Calculated properties

At the r2SCAN meta-GGA level, LaV3O9 (lanthanum vanadium oxide) (#20) shows a theoretical density of 3.44 g/cm3, a ΔE vs. competing phases of 34 meV/atom and a cohesive energy E_c of 6.16 eV atom⁻¹.

According to r2SCAN meta-GGA, Np3Si5 (neptunium silicide) (#189) has a theoretical density of 8.84 g/cm3, a ΔE vs. competing phases of 12 meV/atom, a cohesive energy E_c of 5.10 eV atom⁻¹ and a DOS at the Fermi level of 0.46 per eV per atom.

According to r2SCAN meta-GGA, Ti8Ni8H (titanium nickel hydride) (#123) (spin-unpolarized) has a theoretical density of 6.57 g/cm3, a cohesive energy E_c of 4.87 eV atom⁻¹ and a DOS at the Fermi level of 1.10 per eV per atom.

At the r²SCAN+rVV10 level, ScWSi (Pnma) shows a theoretical density of 8.50 g/cm3, a ΔE vs. competing phases of 15 meV/atom, a cohesive energy E_c of 6.39 eV atom⁻¹ and a DOS at the Fermi level of 0.41 per eV per atom.

According to r2SCAN meta-GGA, manganese(II) ferrocyanide (#162) has a theoretical density of 2.68 g/cm3, a ΔE vs. competing phases of 191 meV/atom and a cohesive energy E_c of 5.70 eV atom⁻¹.

According to r²SCAN+rVV10, K2P3 (Fmmm) has a theoretical density of 2.04 g/cm3, a ΔE vs. competing phases of -34 meV/atom and a cohesive energy E_c of 3.07 eV atom⁻¹.

At the HSE06 hybrid DFT level, ScIn7V8O32 (scandium indium vanadium oxide) (#12) (spin-unpolarized) shows a theoretical density of 4.51 g/cm3.

According to r2SCAN meta-GGA, NiAs-type titanium monoselenide (#194) has a theoretical density of 5.83 g/cm3, a ΔE vs. competing phases of 32 meV/atom, a cohesive energy E_c of 4.85 eV atom⁻¹ and a DOS at the Fermi level of 0.56 per eV per atom.

At the r2SCAN meta-GGA level, Cr5Si (chromium silicide) (#164) shows a theoretical density of 6.61 g/cm3, a ΔE vs. competing phases of 29 meV/atom, a cohesive energy E_c of 3.76 eV atom⁻¹ and a DOS at the Fermi level of 0.56 per eV per atom.

When Pb3O4 (P42/mbc) is measured, the density is 9.1 g/cm³ (minium, given as specific gravity) and the cohesive energy is 3.3927 eV per atom (tetragonal, 0 K). At the r2SCAN meta-GGA level, red lead (Pb3O4) shows a theoretical density of 8.67 g/cm3, a ΔE vs. competing phases of -26 meV/atom and a cohesive energy E_c of 4.00 eV atom⁻¹.

At the r2SCAN meta-GGA level, ZnTeO4 (#14) shows a theoretical density of 6.30 g/cm3, a ΔE vs. competing phases of -23 meV/atom and a cohesive energy E_c of 3.77 eV atom⁻¹.

According to r2SCAN meta-GGA, the Fe-Co-Al compound Fe4CoAl2 (#166) has a theoretical density of 6.67 g/cm3, a ΔE vs. competing phases of 72 meV/atom, a cohesive energy E_c of 4.56 eV atom⁻¹ and a DOS at the Fermi level of 0.71 per eV per atom.

At the r²SCAN0 level, Rb16Hg7TiF32 (rubidium mercury titanium fluoride) (#123) shows a theoretical density of 4.85 g/cm3 and a ΔE vs. competing phases of 71 meV/atom.

According to DFT (PBEsol), V2GaN (P63/mmc) has a theoretical density of 6.77 g/cm3, a ΔE vs. competing phases of -24 meV/atom and a DOS at the Fermi level of 0.74 per eV per atom.

At the r2SCAN meta-GGA level, the Ti-Nb-Mo compound TiNb2Mo (#216) shows a theoretical density of 8.09 g/cm3, a ΔE vs. competing phases of 76 meV/atom, a cohesive energy E_c of 5.79 eV atom⁻¹ and a DOS at the Fermi level of 1.44 per eV per atom.

According to r2SCAN meta-GGA, HfCoGa (P-62m) has a theoretical density of 11.27 g/cm3, a ΔE vs. competing phases of -7 meV/atom, a cohesive energy E_c of 5.16 eV atom⁻¹ and a DOS at the Fermi level of 0.58 per eV per atom.